Relaxed structures from a DFT study of Si on C's site at the threading edge (a-type) dislocation in SiC (P63mc)

They can include metastable forms and reference structures, such as a clean host or a free molecule. Learned potentials proposed many of the starting structures, and made any amorphous part.

The defect in the perfect supercell (C239Si241, charge +1, net moment 1 μB), relaxed in r2SCAN:
480
Lattice="15.3883 -15.992 0 15.3883 15.992 0 0 0 10.0766" pbc="T T T"
Si 13.822 -13.324 0
Si 12.298 -10.656 0
Si 15.368 -10.61 0.002
Si 18.488 -10.609 0.002
Si 13.843 -7.979 0
Si 16.927 -7.979 0
Si 20.012 -7.978 0
Si 6.168 -5.345 -0.001
Si 12.312 -5.326 -0.001
Si 15.389 -5.324 -0.001
Si 18.466 -5.324 -0.001
Si 21.543 -5.326 -0.001
Si 20 -2.663 -0.001
Si 23.072 -2.666 -0.001
Si 26.14 -2.674 -0.001
Si 24.59 -0.002 -0.001
Si 4.645 2.67 0
Si 6.168 5.337 -0.001
Si 12.297 10.646 -0.001
Si 16.93 -13.051 0.115
Si 3.328 -0.105 0.1
Si 30.528 -0.107 0.099
C 13.84 -13.325 1.883
C 16.928 -13.289 1.947
C 12.307 -10.66 1.887
C 15.383 -10.649 1.887
C 18.472 -10.649 1.887
C 7.696 -7.999 1.887
C 10.771 -7.996 1.887
C 13.846 -7.99 1.887
C 16.927 -7.991 1.888
C 20.008 -7.99 1.887
C 6.162 -5.338 1.887
C 9.237 -5.333 1.887
C 12.312 -5.329 1.887
C 15.388 -5.328 1.887
C 18.466 -5.328 1.887
C 21.542 -5.329 1.887
C 24.617 -5.333 1.887
C 4.631 -2.677 1.885
C 7.705 -2.67 1.887
C 10.779 -2.666 1.887
C 13.852 -2.665 1.887
C 16.927 -2.664 1.887
C 20.002 -2.665 1.887
C 23.075 -2.666 1.887
C 26.149 -2.67 1.888
C 3.124 -0.021 1.948
C 6.18 -0.004 1.886
C 9.248 -0.001 1.887
C 12.319 0 1.887
C 15.391 0.001 1.887
C 18.463 0.001 1.887
C 21.536 0 1.887
C 24.606 -0.001 1.887
C 27.674 -0.005 1.886
C 30.729 -0.022 1.949
C 4.626 2.668 1.883
C 7.702 2.665 1.887
C 10.778 2.666 1.887
C 13.853 2.666 1.887
C 16.927 2.667 1.887
C 20.002 2.666 1.887
C 23.077 2.666 1.887
C 26.152 2.665 1.887
C 6.159 5.333 1.887
C 9.236 5.33 1.887
C 12.312 5.331 1.887
C 15.389 5.332 1.887
C 18.465 5.332 1.887
C 21.542 5.331 1.887
C 24.619 5.33 1.887
C 7.694 7.996 1.887
C 10.77 7.993 1.887
C 13.849 7.995 1.887
C 16.927 7.997 1.887
C 20.005 7.995 1.887
C 12.304 10.654 1.887
C 15.386 10.66 1.886
C 18.468 10.661 1.886
C 13.834 13.314 1.885
C 16.927 13.325 1.881
Si 15.366 -14.211 2.522
Si 13.841 -11.544 2.52
Si 16.927 -11.498 2.547
Si 9.232 -8.886 2.519
Si 12.307 -8.881 2.519
Si 15.383 -8.867 2.522
Si 18.471 -8.867 2.522
Si 21.547 -8.881 2.519
Si 7.7 -6.225 2.519
Si 10.775 -6.22 2.519
Si 13.849 -6.212 2.52
Si 16.927 -6.211 2.52
Si 20.005 -6.212 2.52
Si 23.079 -6.219 2.519
Si 6.171 -3.566 2.52
Si 9.244 -3.558 2.519
Si 12.316 -3.553 2.519
Si 15.39 -3.55 2.519
Si 18.464 -3.55 2.519
Si 21.538 -3.553 2.519
Si 24.61 -3.558 2.519
Si 1.538 -0.902 2.515
Si 4.666 -0.913 2.545
Si 7.718 -0.894 2.521
Si 10.785 -0.89 2.519
Si 13.855 -0.887 2.519
Si 16.927 -0.887 2.519
Si 19.999 -0.887 2.519
Si 23.069 -0.89 2.52
Si 26.136 -0.894 2.521
Si 29.188 -0.914 2.545
Si 3.1 1.782 2.522
Si 6.171 1.774 2.519
Si 9.244 1.776 2.519
Si 12.317 1.777 2.518
Si 15.39 1.778 2.518
Si 18.464 1.778 2.519
Si 21.538 1.777 2.519
Si 24.61 1.776 2.519
Si 27.683 1.773 2.519
Si 4.625 4.448 2.52
Si 7.701 4.442 2.519
Si 10.776 4.442 2.518
Si 13.852 4.442 2.518
Si 16.927 4.443 2.518
Si 20.003 4.442 2.518
Si 23.078 4.442 2.518
Si 26.154 4.442 2.519
Si 9.233 7.106 2.519
Si 12.311 7.106 2.518
Si 15.388 7.107 2.518
Si 18.466 7.107 2.518
Si 21.543 7.106 2.518
Si 10.765 9.767 2.519
Si 13.846 9.769 2.518
Si 16.927 9.771 2.518
Si 20.008 9.769 2.518
Si 12.294 12.426 2.52
Si 15.382 12.434 2.517
Si 18.472 12.434 2.517
C 15.382 -14.213 4.404
C 13.849 -11.549 4.414
C 16.927 -11.514 4.413
C 9.234 -8.886 4.413
C 12.311 -8.884 4.413
C 15.386 -8.875 4.414
C 18.468 -8.875 4.414
C 21.543 -8.884 4.413
C 7.7 -6.223 4.412
C 10.775 -6.221 4.413
C 13.85 -6.216 4.413
C 16.927 -6.215 4.413
C 20.004 -6.216 4.413
C 23.079 -6.221 4.413
C 6.167 -3.562 4.412
C 9.242 -3.557 4.413
C 12.315 -3.554 4.413
C 15.39 -3.553 4.413
C 18.464 -3.553 4.413
C 21.539 -3.554 4.413
C 24.612 -3.557 4.413
C 1.539 -0.891 4.401
C 4.655 -0.908 4.412
C 7.711 -0.893 4.413
C 10.782 -0.89 4.413
C 13.854 -0.889 4.413
C 16.927 -0.888 4.413
C 20 -0.889 4.413
C 23.072 -0.89 4.413
C 26.143 -0.893 4.413
C 29.199 -0.909 4.412
C 3.085 1.78 4.404
C 6.161 1.774 4.414
C 9.239 1.776 4.413
C 12.314 1.777 4.413
C 15.39 1.777 4.413
C 18.465 1.777 4.413
C 21.54 1.777 4.413
C 24.616 1.775 4.413
C 27.694 1.773 4.414
C 4.617 4.444 4.414
C 7.696 4.441 4.413
C 10.774 4.442 4.413
C 13.851 4.443 4.413
C 16.927 4.443 4.413
C 20.004 4.443 4.413
C 23.081 4.442 4.413
C 26.158 4.441 4.413
C 9.232 7.106 4.413
C 12.31 7.107 4.413
C 15.388 7.108 4.412
C 18.466 7.108 4.412
C 21.544 7.107 4.413
C 10.766 9.769 4.413
C 13.847 9.773 4.412
C 16.927 9.774 4.412
C 20.007 9.773 4.412
C 12.298 12.43 4.413
C 15.384 12.44 4.412
C 18.47 12.44 4.412
Si 13.843 -13.327 5.036
Si 16.927 -13.299 4.988
Si 12.305 -10.66 5.036
Si 15.381 -10.646 5.039
Si 18.474 -10.646 5.039
Si 7.695 -7.999 5.037
Si 10.771 -7.996 5.037
Si 13.845 -7.989 5.037
Si 16.927 -7.988 5.037
Si 20.009 -7.989 5.037
Si 6.162 -5.338 5.036
Si 9.237 -5.334 5.037
Si 12.312 -5.329 5.037
Si 15.388 -5.327 5.037
Si 18.466 -5.327 5.037
Si 21.543 -5.329 5.037
Si 24.617 -5.334 5.037
Si 4.631 -2.679 5.038
Si 7.706 -2.671 5.037
Si 10.779 -2.666 5.037
Si 13.853 -2.664 5.037
Si 16.927 -2.663 5.037
Si 20.002 -2.664 5.037
Si 23.075 -2.666 5.037
Si 26.148 -2.671 5.037
Si 3.11 -0.018 4.986
Si 6.179 -0.006 5.039
Si 9.247 -0.002 5.037
Si 12.318 0 5.037
Si 15.391 0.001 5.037
Si 18.464 0.001 5.037
Si 21.536 0 5.037
Si 24.607 -0.002 5.037
Si 27.675 -0.006 5.039
Si 30.744 -0.019 4.986
Si 4.624 2.666 5.036
Si 7.702 2.665 5.037
Si 10.778 2.665 5.037
Si 13.853 2.666 5.037
Si 16.927 2.666 5.037
Si 20.002 2.666 5.037
Si 23.077 2.665 5.037
Si 26.152 2.664 5.037
Si 6.161 5.333 5.036
Si 9.237 5.33 5.037
Si 12.313 5.33 5.037
Si 15.389 5.331 5.036
Si 18.465 5.331 5.037
Si 21.541 5.33 5.037
Si 24.618 5.33 5.037
Si 7.695 7.996 5.037
Si 10.771 7.993 5.037
Si 13.849 7.994 5.036
Si 16.927 7.995 5.036
Si 20.005 7.994 5.036
Si 12.304 10.654 5.036
Si 15.386 10.659 5.035
Si 18.468 10.659 5.035
Si 13.834 13.313 5.039
Si 16.927 13.324 5.033
C 13.846 -13.329 6.93
C 16.927 -13.283 6.856
C 12.308 -10.661 6.925
C 15.385 -10.653 6.926
C 18.47 -10.652 6.926
C 7.696 -7.998 6.925
C 10.772 -7.997 6.925
C 13.848 -7.992 6.925
C 16.927 -7.992 6.926
C 20.006 -7.992 6.925
C 6.161 -5.336 6.924
C 9.237 -5.333 6.925
C 12.312 -5.33 6.925
C 15.389 -5.329 6.926
C 18.465 -5.329 6.926
C 21.542 -5.33 6.925
C 24.617 -5.333 6.925
C 4.629 -2.674 6.925
C 7.705 -2.67 6.924
C 10.778 -2.666 6.925
C 13.853 -2.665 6.925
C 16.927 -2.665 6.925
C 20.002 -2.665 6.925
C 23.076 -2.666 6.925
C 26.149 -2.67 6.925
C 3.123 -0.023 6.852
C 6.175 -0.004 6.924
C 9.246 -0.002 6.924
C 12.318 0 6.925
C 15.39 0.001 6.925
C 18.464 0.001 6.925
C 21.536 0 6.925
C 24.608 -0.002 6.924
C 27.679 -0.005 6.925
C 30.732 -0.023 6.852
C 4.62 2.664 6.93
C 7.7 2.665 6.925
C 10.777 2.665 6.925
C 13.852 2.666 6.925
C 16.927 2.666 6.925
C 20.002 2.666 6.925
C 23.078 2.665 6.925
C 26.154 2.664 6.926
C 6.158 5.331 6.925
C 9.235 5.33 6.925
C 12.312 5.331 6.925
C 15.389 5.331 6.925
C 18.465 5.331 6.925
C 21.542 5.331 6.925
C 24.619 5.33 6.925
C 7.694 7.995 6.925
C 10.77 7.993 6.925
C 13.849 7.996 6.925
C 16.927 7.996 6.925
C 20.005 7.996 6.925
C 12.304 10.656 6.924
C 15.387 10.661 6.925
C 18.467 10.661 6.925
C 13.837 13.317 6.925
C 16.927 13.329 6.928
Si 1.538 0.878 7.274
Si 15.386 -12.431 7.54
Si 18.469 -12.431 7.54
Si 3.091 -1.783 7.54
Si 4.637 0.879 7.543
Si 29.217 0.879 7.543
Si 15.374 14.208 7.54
Si 12.301 -12.437 7.556
Si 10.766 -9.772 7.556
Si 13.841 -9.765 7.554
Si 16.927 -9.764 7.553
Si 20.014 -9.765 7.554
Si 9.233 -7.109 7.556
Si 12.308 -7.104 7.556
Si 15.386 -7.102 7.556
Si 18.468 -7.102 7.556
Si 21.547 -7.104 7.556
Si 4.623 -4.453 7.554
Si 7.7 -4.447 7.556
Si 10.775 -4.442 7.556
Si 13.85 -4.44 7.557
Si 16.927 -4.439 7.557
Si 20.004 -4.44 7.557
Si 23.079 -4.442 7.557
Si 26.154 -4.447 7.556
Si 6.17 -1.783 7.554
Si 9.243 -1.778 7.556
Si 12.316 -1.776 7.557
Si 15.39 -1.775 7.557
Si 18.464 -1.775 7.557
Si 21.538 -1.776 7.557
Si 24.611 -1.779 7.556
Si 27.684 -1.784 7.554
Si 7.714 0.888 7.555
Si 10.784 0.889 7.556
Si 13.855 0.89 7.557
Si 16.927 0.89 7.557
Si 20 0.89 7.557
Si 23.071 0.889 7.556
Si 26.14 0.887 7.556
Si 6.165 3.555 7.556
Si 9.241 3.554 7.556
Si 12.316 3.554 7.556
Si 15.39 3.555 7.556
Si 18.464 3.555 7.556
Si 21.539 3.554 7.556
Si 24.614 3.554 7.556
Si 7.7 6.22 7.556
Si 10.774 6.218 7.556
Si 13.851 6.218 7.556
Si 16.927 6.219 7.556
Si 20.003 6.218 7.556
Si 23.08 6.218 7.556
Si 9.233 8.883 7.556
Si 12.308 8.879 7.556
Si 15.388 8.882 7.555
Si 18.466 8.882 7.555
Si 21.546 8.879 7.556
Si 13.842 11.539 7.554
Si 16.927 11.546 7.555
C 15.359 -12.397 9.445
C 18.498 -12.394 9.445
C 13.833 -9.755 9.449
C 20.022 -9.754 9.449
C 4.629 -4.464 9.448
C 3.112 -1.82 9.444
Si 1.537 0.87 9.439
C 4.713 0.888 9.445
C 7.74 0.891 9.449
C 26.115 0.891 9.449
C 29.141 0.887 9.446
C 12.307 8.876 9.45
C 21.547 8.877 9.45
C 13.836 11.526 9.448
C 16.927 11.549 9.45
C 15.351 14.168 9.445
C 12.297 -12.434 9.45
C 10.766 -9.771 9.451
C 16.927 -9.763 9.451
C 9.233 -7.109 9.451
C 12.306 -7.102 9.45
C 15.386 -7.103 9.451
C 18.468 -7.103 9.451
C 21.548 -7.102 9.45
C 7.701 -4.447 9.451
C 10.775 -4.442 9.451
C 13.85 -4.44 9.451
C 16.927 -4.44 9.451
C 20.004 -4.44 9.451
C 23.079 -4.442 9.451
C 26.153 -4.448 9.451
C 6.176 -1.783 9.45
C 9.245 -1.778 9.451
C 12.317 -1.776 9.451
C 15.39 -1.775 9.451
C 18.464 -1.775 9.451
C 21.537 -1.776 9.451
C 24.609 -1.778 9.451
C 27.678 -1.784 9.451
C 10.791 0.89 9.45
C 13.857 0.89 9.451
C 16.927 0.89 9.451
C 19.997 0.89 9.451
C 23.063 0.89 9.45
C 6.17 3.559 9.45
C 9.243 3.556 9.45
C 12.316 3.555 9.451
C 15.39 3.555 9.451
C 18.464 3.555 9.451
C 21.538 3.555 9.451
C 24.612 3.556 9.451
C 7.701 6.221 9.451
C 10.774 6.217 9.45
C 13.851 6.219 9.45
C 16.927 6.22 9.45
C 20.003 6.219 9.451
C 23.08 6.218 9.451
C 9.233 8.883 9.451
C 15.388 8.883 9.45
C 18.466 8.883 9.45
Si 7.696 -8 10.075
Si 10.769 -7.995 10.075
Si 9.239 -5.334 10.075
Si 24.615 -5.334 10.075
Si 4.655 -2.702 10.075
Si 7.714 -2.674 10.075
Si 10.782 -2.666 10.075
Si 13.854 -2.663 10.075
Si 16.927 -2.662 10.075
Si 6.23 -0.005 10.074
Si 9.264 -0.001 10.075
Si 12.324 0.001 10.075
Si 15.392 0.002 10.075
Si 18.462 0.002 10.075
Si 21.53 0.001 10.075
Si 27.625 -0.006 10.074
Si 7.713 2.667 10.075
Si 10.782 2.666 10.075
Si 13.854 2.666 10.075
Si 16.927 2.667 10.075
Si 20 2.666 10.075
Si 23.072 2.666 10.075
Si 26.142 2.666 10.075
Si 9.24 5.331 10.075
Si 12.314 5.331 10.075
Si 15.39 5.331 10.075
Si 18.465 5.331 10.075
Si 21.54 5.331 10.075
Si 24.615 5.331 10.075
Si 7.697 7.998 10.075
Si 10.77 7.991 10.075
Si 13.849 7.993 10.075
Si 16.927 7.994 10.075
Si 20.005 7.993 10.075
Si 15.386 10.655 10.075
Si 18.468 10.655 10.075
Si 13.81 13.288 10.075
Si 16.926 13.323 10.075

The defect in the perfect supercell (C239Si241, charge +2), relaxed in r2SCAN with forces of up to 0.20 eV/Å left:
480
Lattice="15.3883 -15.992 0 15.3883 15.992 0 0 0 10.0766" pbc="T T T"
Si 13.817 -13.321 0.003
Si 12.295 -10.655 0.001
Si 15.367 -10.606 0.006
Si 18.486 -10.607 0.006
Si 7.695 -7.999 -0.001
Si 10.768 -7.994 0
Si 13.842 -7.977 0.002
Si 16.927 -7.977 0.002
Si 20.011 -7.978 0.002
Si 6.169 -5.343 0
Si 9.239 -5.333 -0.001
Si 12.312 -5.325 0
Si 15.388 -5.322 0
Si 18.466 -5.322 0
Si 21.542 -5.325 0
Si 24.615 -5.333 -0.001
Si 4.658 -2.7 0
Si 7.716 -2.673 -0.001
Si 10.783 -2.666 -0.001
Si 13.854 -2.662 -0.001
Si 16.927 -2.661 -0.001
Si 20 -2.662 -0.001
Si 23.071 -2.666 -0.001
Si 26.138 -2.673 0
Si 9.267 -0.001 -0.001
Si 12.325 0.002 -0.001
Si 15.392 0.003 -0.001
Si 18.462 0.003 -0.001
Si 21.529 0.002 -0.001
Si 24.587 -0.001 0
Si 4.648 2.67 0.002
Si 26.138 2.668 -0.001
Si 6.171 5.337 0.001
Si 24.612 5.332 -0.001
Si 7.698 7.998 -0.001
Si 10.771 7.993 -0.001
Si 12.297 10.65 0
Si 13.808 13.293 0
Si 16.928 13.324 -0.001
Si 16.925 -13.047 0.121
Si 3.332 -0.104 0.101
Si 30.522 -0.102 0.102
C 13.838 -13.324 1.884
C 16.927 -13.289 1.948
C 12.305 -10.659 1.888
C 15.382 -10.65 1.888
C 18.472 -10.65 1.888
C 7.694 -7.998 1.887
C 10.77 -7.996 1.887
C 13.845 -7.991 1.888
C 16.927 -7.993 1.888
C 20.009 -7.991 1.888
C 6.161 -5.337 1.886
C 9.236 -5.333 1.887
C 12.311 -5.33 1.887
C 15.388 -5.33 1.887
C 18.466 -5.33 1.887
C 21.543 -5.33 1.887
C 24.618 -5.333 1.887
C 4.631 -2.676 1.885
C 7.705 -2.669 1.887
C 10.779 -2.666 1.887
C 13.853 -2.666 1.887
C 16.927 -2.665 1.887
C 20.002 -2.665 1.887
C 23.076 -2.666 1.887
C 26.149 -2.669 1.887
C 3.124 -0.02 1.948
C 6.181 -0.004 1.886
C 9.249 -0.001 1.887
C 12.319 0 1.887
C 15.391 0 1.887
C 18.463 0 1.887
C 21.535 0 1.887
C 24.605 -0.001 1.887
C 27.673 -0.004 1.886
C 30.731 -0.02 1.948
C 4.627 2.668 1.883
C 7.704 2.665 1.887
C 10.779 2.666 1.887
C 13.853 2.666 1.887
C 16.927 2.666 1.887
C 20.001 2.666 1.887
C 23.075 2.666 1.887
C 26.151 2.665 1.887
C 6.16 5.333 1.887
C 9.237 5.33 1.887
C 12.314 5.331 1.887
C 15.389 5.332 1.887
C 18.465 5.332 1.887
C 21.541 5.331 1.887
C 24.617 5.33 1.887
C 7.696 7.996 1.887
C 10.772 7.994 1.886
C 13.85 7.996 1.886
C 16.927 7.997 1.886
C 20.005 7.996 1.886
C 12.305 10.655 1.886
C 15.387 10.661 1.886
C 18.468 10.661 1.886
C 13.836 13.316 1.885
C 16.927 13.325 1.881
Si 15.363 -14.209 2.525
Si 13.838 -11.543 2.522
Si 9.23 -8.885 2.519
Si 12.305 -8.88 2.52
Si 15.382 -8.866 2.524
Si 18.472 -8.866 2.524
Si 21.549 -8.88 2.52
Si 7.7 -6.224 2.519
Si 10.774 -6.219 2.52
Si 13.848 -6.211 2.521
Si 16.927 -6.21 2.521
Si 20.006 -6.212 2.521
Si 23.081 -6.219 2.52
Si 6.172 -3.566 2.52
Si 9.244 -3.558 2.52
Si 12.316 -3.552 2.52
Si 21.538 -3.552 2.52
Si 24.61 -3.558 2.52
Si 15.39 -3.55 2.52
Si 18.464 -3.55 2.52
Si 1.539 -0.902 2.515
Si 4.669 -0.913 2.545
Si 7.72 -0.894 2.521
Si 10.786 -0.889 2.52
Si 13.856 -0.887 2.519
Si 16.927 -0.886 2.519
Si 19.998 -0.887 2.52
Si 23.068 -0.889 2.52
Si 26.134 -0.894 2.522
Si 29.185 -0.913 2.546
Si 3.102 1.783 2.525
Si 6.174 1.775 2.52
Si 9.246 1.776 2.519
Si 12.318 1.778 2.519
Si 15.391 1.778 2.519
Si 18.463 1.778 2.519
Si 21.536 1.778 2.519
Si 24.608 1.776 2.52
Si 27.68 1.775 2.52
Si 4.628 4.449 2.521
Si 7.703 4.443 2.519
Si 10.778 4.443 2.518
Si 13.853 4.443 2.518
Si 16.927 4.443 2.518
Si 20.002 4.443 2.519
Si 23.076 4.442 2.519
Si 26.151 4.443 2.52
Si 9.235 7.107 2.519
Si 12.312 7.106 2.518
Si 15.389 7.107 2.518
Si 18.465 7.107 2.518
Si 21.542 7.106 2.518
Si 10.766 9.768 2.519
Si 13.847 9.769 2.518
Si 16.927 9.771 2.518
Si 20.007 9.769 2.518
Si 12.294 12.426 2.521
Si 15.382 12.433 2.517
Si 18.472 12.433 2.517
Si 16.927 -11.496 2.551
C 15.381 -14.212 4.405
C 13.848 -11.548 4.415
C 16.927 -11.515 4.415
C 9.233 -8.886 4.413
C 12.31 -8.884 4.413
C 15.386 -8.876 4.415
C 18.469 -8.876 4.414
C 21.545 -8.884 4.413
C 7.699 -6.223 4.412
C 10.775 -6.221 4.413
C 13.85 -6.217 4.413
C 16.927 -6.216 4.413
C 20.005 -6.217 4.413
C 23.08 -6.221 4.413
C 6.168 -3.562 4.412
C 9.242 -3.557 4.412
C 12.315 -3.555 4.413
C 15.39 -3.554 4.413
C 18.465 -3.554 4.413
C 21.539 -3.555 4.413
C 24.613 -3.557 4.413
C 1.539 -0.89 4.4
C 4.656 -0.908 4.411
C 7.712 -0.893 4.413
C 10.782 -0.891 4.412
C 13.854 -0.889 4.412
C 16.927 -0.889 4.413
C 20 -0.89 4.413
C 23.072 -0.891 4.413
C 26.142 -0.893 4.413
C 29.198 -0.908 4.412
C 3.085 1.78 4.405
C 6.162 1.774 4.414
C 9.239 1.775 4.413
C 12.315 1.776 4.412
C 15.39 1.776 4.412
C 18.464 1.776 4.413
C 21.539 1.776 4.413
C 24.615 1.775 4.413
C 27.692 1.774 4.414
C 4.618 4.444 4.414
C 7.697 4.441 4.413
C 10.775 4.442 4.412
C 13.851 4.442 4.412
C 16.927 4.442 4.412
C 20.003 4.442 4.412
C 23.08 4.442 4.413
C 26.157 4.441 4.413
C 9.233 7.106 4.412
C 12.311 7.107 4.412
C 15.389 7.108 4.412
C 18.466 7.108 4.412
C 21.543 7.107 4.412
C 10.767 9.769 4.412
C 13.848 9.773 4.412
C 16.927 9.774 4.412
C 20.007 9.773 4.412
C 12.299 12.43 4.412
C 15.384 12.44 4.412
C 18.47 12.44 4.412
Si 13.841 -13.327 5.037
Si 16.927 -13.301 4.989
Si 12.303 -10.66 5.037
Si 15.379 -10.647 5.04
Si 18.475 -10.648 5.04
Si 10.769 -7.996 5.037
Si 13.844 -7.99 5.038
Si 16.927 -7.989 5.038
Si 20.011 -7.99 5.038
Si 6.161 -5.339 5.036
Si 9.236 -5.334 5.037
Si 12.31 -5.329 5.038
Si 15.388 -5.327 5.038
Si 18.467 -5.327 5.038
Si 21.544 -5.329 5.038
Si 24.618 -5.334 5.037
Si 4.631 -2.68 5.037
Si 7.706 -2.671 5.037
Si 10.779 -2.666 5.037
Si 13.852 -2.664 5.038
Si 16.927 -2.664 5.038
Si 20.002 -2.664 5.038
Si 23.076 -2.667 5.038
Si 26.148 -2.671 5.037
Si 3.11 -0.019 4.985
Si 6.18 -0.006 5.039
Si 9.248 -0.002 5.037
Si 12.319 0 5.037
Si 15.391 0.001 5.037
Si 18.463 0.001 5.038
Si 21.536 0 5.038
Si 24.606 -0.002 5.037
Si 27.674 -0.006 5.039
Si 30.744 -0.019 4.985
Si 4.625 2.665 5.037
Si 7.704 2.665 5.037
Si 10.779 2.665 5.037
Si 13.853 2.666 5.037
Si 16.927 2.666 5.037
Si 20.001 2.666 5.037
Si 23.075 2.665 5.037
Si 26.15 2.665 5.037
Si 6.163 5.332 5.037
Si 9.239 5.33 5.037
Si 12.314 5.33 5.037
Si 15.39 5.33 5.036
Si 18.465 5.33 5.037
Si 21.54 5.33 5.037
Si 24.616 5.33 5.037
Si 7.697 7.996 5.037
Si 10.773 7.992 5.037
Si 13.85 7.994 5.036
Si 16.927 7.995 5.036
Si 20.004 7.994 5.036
Si 23.082 7.992 5.037
Si 12.305 10.653 5.036
Si 15.387 10.658 5.035
Si 18.467 10.658 5.035
Si 13.835 13.312 5.038
Si 16.927 13.324 5.032
C 13.845 -13.329 6.931
C 16.927 -13.284 6.858
C 12.306 -10.661 6.926
C 15.384 -10.653 6.927
C 18.47 -10.653 6.927
C 7.695 -7.998 6.925
C 10.771 -7.997 6.925
C 13.847 -7.992 6.926
C 16.927 -7.993 6.926
C 20.007 -7.992 6.926
C 6.161 -5.335 6.924
C 9.237 -5.333 6.925
C 12.312 -5.33 6.925
C 15.389 -5.33 6.926
C 18.465 -5.33 6.926
C 21.542 -5.33 6.926
C 24.617 -5.333 6.925
C 4.63 -2.674 6.924
C 7.705 -2.669 6.924
C 10.779 -2.667 6.925
C 13.853 -2.666 6.925
C 16.927 -2.666 6.926
C 20.002 -2.666 6.926
C 23.076 -2.667 6.925
C 26.149 -2.669 6.924
C 3.124 -0.023 6.85
C 6.176 -0.004 6.924
C 9.247 -0.002 6.924
C 12.318 -0.001 6.925
C 15.391 0 6.925
C 18.463 0 6.925
C 21.536 -0.001 6.925
C 24.607 -0.002 6.924
C 27.678 -0.004 6.924
C 30.73 -0.023 6.851
C 4.621 2.663 6.931
C 7.701 2.665 6.925
C 10.778 2.665 6.925
C 13.853 2.666 6.925
C 16.927 2.666 6.925
C 20.002 2.666 6.925
C 23.076 2.665 6.925
C 26.153 2.665 6.926
C 6.159 5.331 6.925
C 9.236 5.33 6.925
C 12.313 5.331 6.925
C 15.389 5.331 6.925
C 18.465 5.331 6.925
C 21.541 5.331 6.925
C 24.618 5.33 6.925
C 7.695 7.995 6.925
C 10.771 7.994 6.925
C 13.85 7.996 6.924
C 16.927 7.997 6.924
C 20.005 7.996 6.925
C 12.305 10.657 6.924
C 15.387 10.662 6.924
C 18.467 10.662 6.924
C 13.837 13.318 6.924
C 16.927 13.33 6.926
Si 1.539 0.873 7.272
Si 15.385 -12.433 7.54
Si 18.469 -12.434 7.54
Si 3.091 -1.785 7.538
Si 4.638 0.878 7.542
Si 29.216 0.878 7.542
Si 15.376 14.207 7.537
Si 12.298 -12.437 7.557
Si 10.764 -9.772 7.556
Si 13.839 -9.766 7.554
Si 16.927 -9.766 7.554
Si 20.015 -9.767 7.554
Si 9.231 -7.11 7.556
Si 12.306 -7.105 7.556
Si 15.386 -7.103 7.556
Si 18.468 -7.104 7.557
Si 21.548 -7.105 7.556
Si 4.623 -4.454 7.553
Si 7.699 -4.447 7.556
Si 10.774 -4.443 7.557
Si 13.85 -4.44 7.557
Si 16.927 -4.44 7.557
Si 20.005 -4.441 7.557
Si 23.08 -4.443 7.557
Si 26.155 -4.448 7.556
Si 6.17 -1.784 7.553
Si 9.244 -1.779 7.556
Si 12.316 -1.776 7.557
Si 15.39 -1.775 7.557
Si 18.464 -1.775 7.557
Si 21.538 -1.776 7.557
Si 24.611 -1.779 7.556
Si 27.684 -1.784 7.553
Si 7.716 0.887 7.555
Si 10.784 0.889 7.556
Si 13.855 0.89 7.557
Si 16.927 0.89 7.557
Si 19.999 0.89 7.557
Si 23.07 0.889 7.557
Si 26.138 0.887 7.556
Si 6.167 3.555 7.556
Si 9.243 3.555 7.556
Si 12.317 3.555 7.556
Si 15.39 3.555 7.556
Si 18.464 3.555 7.556
Si 21.537 3.554 7.557
Si 24.611 3.554 7.557
Si 7.702 6.22 7.556
Si 10.777 6.218 7.556
Si 13.852 6.218 7.556
Si 16.927 6.218 7.556
Si 20.002 6.218 7.556
Si 23.078 6.218 7.556
Si 9.235 8.882 7.556
Si 12.31 8.879 7.555
Si 15.389 8.882 7.555
Si 18.466 8.881 7.555
Si 21.544 8.879 7.555
Si 13.844 11.539 7.553
Si 16.927 11.546 7.554
C 15.358 -12.399 9.445
C 18.494 -12.401 9.445
C 13.832 -9.757 9.449
C 20.021 -9.758 9.448
C 4.628 -4.462 9.447
C 3.111 -1.818 9.442
C 6.177 -1.782 9.45
C 27.678 -1.782 9.45
Si 1.539 0.871 9.438
C 4.715 0.888 9.445
C 7.741 0.892 9.448
C 10.792 0.89 9.45
C 26.113 0.892 9.449
C 29.14 0.888 9.445
C 10.776 6.219 9.45
C 13.852 6.22 9.45
C 12.309 8.879 9.449
C 15.389 8.885 9.45
C 18.466 8.884 9.45
C 21.546 8.879 9.449
C 13.839 11.531 9.447
C 16.927 11.551 9.448
C 15.356 14.175 9.442
C 12.294 -12.432 9.45
C 10.764 -9.77 9.451
C 16.927 -9.765 9.451
C 9.232 -7.108 9.451
C 12.306 -7.103 9.45
C 15.386 -7.104 9.451
C 18.468 -7.104 9.451
C 21.548 -7.104 9.45
C 7.701 -4.447 9.45
C 10.775 -4.442 9.45
C 13.85 -4.441 9.451
C 16.927 -4.441 9.451
C 20.004 -4.441 9.451
C 23.079 -4.443 9.451
C 26.154 -4.447 9.45
C 9.246 -1.778 9.45
C 12.317 -1.776 9.451
C 15.39 -1.776 9.451
C 18.464 -1.776 9.451
C 21.537 -1.776 9.451
C 24.608 -1.778 9.451
C 13.857 0.89 9.45
C 16.927 0.89 9.451
C 19.997 0.89 9.451
C 23.063 0.89 9.45
C 6.171 3.559 9.45
C 9.245 3.557 9.45
C 12.317 3.556 9.45
C 15.39 3.556 9.45
C 18.464 3.556 9.45
C 21.537 3.556 9.451
C 24.61 3.557 9.451
C 7.702 6.222 9.45
C 16.927 6.221 9.45
C 20.002 6.22 9.45
C 23.078 6.219 9.45
C 9.234 8.884 9.45
Si 6.234 -0.005 10.075
Si 27.62 -0.004 10.075
Si 7.716 2.668 10.075
Si 10.784 2.667 10.075
Si 13.855 2.668 10.075
Si 16.927 2.668 10.075
Si 19.999 2.668 10.075
Si 23.07 2.667 10.075
Si 9.242 5.333 10.075
Si 12.316 5.332 10.075
Si 15.39 5.332 10.075
Si 18.464 5.332 10.075
Si 21.538 5.332 10.075
Si 13.85 7.995 10.075
Si 16.927 7.995 10.075
Si 20.004 7.994 10.075
Si 15.387 10.657 10.075
Si 18.468 10.657 10.075
